Simulation summary

According to r²SCAN+U, Mg6 Ni1 O8 (Fm-3m, #225) (at 600 K) has a frequency ω at which the normalized cumulative κ_L reaches 50% of 129 cm-1 and a frequency ω at which the normalized cumulative κ_L reaches 90% of 395 cm-1.